First-principles data

Task: estimate the LAK on r2SCAN geometries result for an O atom (neighbours Zn at 1.97 Å (which has 4 O), Zn at 1.98 Å (4 O), In at 2.22 Å (6 O), In at 2.35 Å (5 O); 2.48 Å from the defect) at an O vacancy holding one H (charge +1; as H on metal; the missing O was bonded to 2 In and 1 Zn; nearest metals Zn at 2.1 Å, In at 2.1 Å, In at 2.1 Å, Ga at 3.0 Å and Zn at 3.5 Å) in a-InGaZnO4 cooled at a rate of 3 × 10¹² K/s (remark: such values missed their lab check; a learned potential made the glass).
Answer: quadrupole coupling C_Q of ¹⁷O -4.01 MHz and field-gradient asymmetry η 0.63